Simulation summary

With MACE-MPA-0 (machine-learned potential), we obtain for Ni8ReCr [P4/m] a ΔHf of 0.0 eV/atom.
With PBEsol, we obtain for AlSi [P2_1/m] a ΔHf of 0.1 eV/atom.
Calculations on GaZnAsO [Pca2_1] with r2SCAN+rVV10 yield a ΔHf of -0.9 eV/atom.
Calculations on VMo [Pm-3m] with r2SCAN+rVV10 yield a ΔHf of -0.1 eV/atom.
With HSE06, we obtain for MgYPtGe2 [I-4m2] a ΔHf of -0.9 eV/atom.
With optB88-vdW, we obtain for lutetium monosilicide [Cmcm] a ΔHf of -0.8 eV/atom.
With HSE06, we obtain for ZnRbAs [P4/nmm] a ΔHf of -0.5 eV/atom.
Calculations on Na2Ag2Br3I [P4/mmm] with HSE06 yield a ΔHf of -1.1 eV/atom.
With MACE-MPA-0 (machine-learned potential), we obtain for BiCsO2 [C2/c] a ΔHf of -1.5 eV/atom.
Calculations on WRu2Si [P4/mmm] with PBEsol yield a ΔHf of -0.4 eV/atom.
With HSE06, we obtain for Al2Cu2Te3Se [C2] a ΔHf of -0.6 eV/atom.
Calculations on Hg5S2SeTe2 [R3m] with PET-OMat-S (machine-learned potential) yield a ΔHf of -0.1 eV/atom.
Calculations on In2PSb [Cm] with OFR2 yield a ΔHf of -0.2 eV/atom.
Calculations on Ga3InBSb5 [R3m] with PBEsol yield a ΔHf of 0.1 eV/atom.
Calculations on WHf2Sb [P4/mmm] with WC (remark: doubtful: it includes the strain energy of another functional's geometry) yield a ΔHf of -0.2 eV/atom.
Calculations on PtY3Mg3Si2 [P-62m] with r2SCAN yield a ΔHf of -0.8 eV/atom.
Calculations on SnCaTe2 [R-3m] with r2SCAN yield a ΔHf of -1.0 eV/atom.
Calculations on Ni2TiP2 [P-3m1] with MACE-MPA-0 (machine-learned potential) yield a ΔHf of -0.8 eV/atom.
With r2SCAN, we obtain for Cs4Na2PAs [P-6m2] a ΔHf of -0.4 eV/atom.
With LDA, we obtain for Cs2Na3LiBiAs [Pm] a ΔHf of -0.4 eV/atom.
With optB86b-vdW, we obtain for Al4Pt2RhMo [P4mm] (remark: doubtful: it includes the strain energy of another functional's geometry) a ΔHf of -0.7 eV/atom.
With LDA, we obtain for NiMg [P4/mmm] a ΔHf of -0.1 eV/atom.
With r2SCAN, we obtain for LaTaN2Te [P4mm] a ΔHf of -1.4 eV/atom.
Calculations on SnPbSe2 [P4/nmm] with PBEsol yield a ΔHf of -0.5 eV/atom.
With PBEsol, we obtain for MoHfN2 [P312] a ΔHf of -1.1 eV/atom.
With MACE-MPA-0 (machine-learned potential), we obtain for Sn4Pt2Pd [Cm] a ΔHf of -0.5 eV/atom.
With HSE06, we obtain for MgBaB2O5 [C2] a ΔHf of -2.8 eV/atom.
Calculations on PdNi3Ru4P4 [P-43m] with SevenNet-0 (machine-learned potential) yield a ΔHf of -0.5 eV/atom.
Calculations on Cu4Cd2S3Se3 [P3m1] with r2SCAN yield a ΔHf of -0.3 eV/atom.
Calculations on In3Ga2AsSb4 [Imm2] with HSE06 (remark: doubtful: it includes the strain energy of another functional's geometry) yield a ΔHf of -0.2 eV/atom.
Calculations on MgLi2Br2Cl2 [Cmmm] with WC yield a ΔHf of -1.9 eV/atom.
Calculations on MoPtNi2 [Pmm2] with r2SCAN yield a ΔHf of 0.0 eV/atom.